With r2SCAN+rVV10 with HSE06 band edges, we obtain for the V_S defect in ordered CdTe0.75S0.25 [Pmn2_1] (in the growth that favours it most) a formation energy with Fermi level at valence band top (charge +2) of 0.14 eV, a formation energy with Fermi level at valence band top (charge +1) of 1.17 eV, a formation energy with Fermi level at valence band top (charge 0) of 1.16 eV, a formation energy with Fermi level at valence band top (charge -1) of 2.82 eV and a formation energy with Fermi level at valence band top (charge -2) of 4.66 eV.
Calculations on the (0001) surface of Co3N [P6322] (ending in half a plane of N over 3 Co) with DFT (r2SCAN) yield a tensile surface stress averaged over directions of 2.0 N/m.
Calculations on a randomly substituted solid solution of Zr0.875Cr0.125O2 [P2_1/c] with DFT (r2SCAN) yield a volume of 11.5 Å³ per atom.
Calculations on the H_i defect in BABF [P-62c] (in the growth that favours it most) with r2SCAN with HSE06 band edges yield a formation energy with Fermi level at valence band top (charge +1) of -2.22 eV and a formation energy with Fermi level at valence band top (charge -1) of 7.48 eV.
Calculations on the K_Ba defect in BaZn2(AsO4)2 [P2_1/c] with r2SCAN with HSE06 band edges yield a unpaired electrons (charge +1) of 0.00, a unpaired electrons (charge 0) of 1 and a unpaired electrons (charge -1) of 0.00.
Calculations on N on O's site next to Ta on Sn's site in rutile SnO2 [P42/mnm] with DFT (r2SCAN) (remark: N_O–Ta_Sn(+6) may not be converged; the host may rearrange around N_O–Ta_Sn(+6); N_O(+5) can rearrange into a lower defect; N_O(+5) may not be converged; the host may rearrange around N_O(+5)) yield a binding energy (positive if they attract) (N_O(+5) + Ta_Sn(+1) → N_O–Ta_Sn(+6)) of -0.56 eV.
With hybrid DFT (HSE06), we obtain for the (10-14) surface of SrZrN2 [R-3m] (ending in N over SrZr, from the bulk band edges) an ionization potential of 3.32 eV.
With DFT (r2SCAN), we obtain for a (110)-oriented YZr2N3 surface [I4/mmm] (outermost layer YZr2N3, subsurface YZr2N3) an outer atoms move out from slab middle (Zr) of -0.20 Å and an outer atoms move out from slab middle (Y) of 0.09 Å.
With r2SCAN with HSE06 band edges, we obtain for the S_i defect in hafnium disulfide [Fd-3m] (in the growth that favours it most) (remark: further charges may be stable) a formation energy with Fermi level in mid gap of 1.11 eV.
With hybrid DFT (HSE06), we obtain for a (10-1)-oriented BaSi7N10 surface [Pc] (outermost layer a half layer of Si, subsurface N, from the bulk band edges) an ionization potential of 7.05 eV.
Calculations on the H_i defect in magnesium telluromolybdate [P2_12_12] with r2SCAN+rVV10 with HSE06 band edges yield a zero phonon line (hole capture at charge 0) of 2.78 eV, a relaxation energy (hole capture at charge 0) of 1.09 eV, a mean phonon energy (hole capture at charge 0) of 73 meV, a lower bound on the Huang Rhys factor (hole capture at charge 0) of 14.9, a classical barrier to nonradiative capture (hole capture at charge 0) of 0.65 eV and an emission peak if radiative (hole capture at charge 0) of 1.69 eV.
Calculations on a (001)-oriented MnFeCuGe2 surface [Pmma] (outermost layer 2 Cu, subsurface Fe and, on the other side, outermost layer Fe, subsurface Ge) with DFT (r2SCAN) yield a mean surface energy of 1.36 J/m² and a mean tensile surface stress averaged over directions of -0.2 N/m.
Calculations on the Sm_Ca defect in Ca2BiF [P2_1/c] (site 4e at 0.36 0.51 0.22) with r2SCAN+rVV10 with HSE06 band edges (remark: 4f levels left out) yield a transition level above valence band (+1/0) of 1.44 eV and a transition level below conduction band (+1/0) of 0.12 eV.
With r2SCAN+rVV10 with HSE06 band edges, we obtain for the Te_Zn defect in ordered ZnTe0.5Se0.5 [Cm] (site 2a at 0.24 0 0.75) a transition level above valence band (-1/-2) of 1.68 eV and a transition level below conduction band (-1/-2) of 0.42 eV.
Calculations on a (105)-oriented ScRuSn surface [I4/mmm] (outermost layer Sc, subsurface Sn, Ru and Sc and, on the other side, outermost layer Sn, subsurface Sc, Ru and Sn) with DFT (r2SCAN) yield a mean surface energy of 1.38 J/m² and a mean tensile surface stress averaged over directions of 0.7 N/m.
Calculations on a (110)-oriented Cs2Te2 surface [Pbam] (outermost layer Cs, subsurface Te, from the bulk band edges) with hybrid DFT (HSE06) yield an electron affinity of 0.87 eV.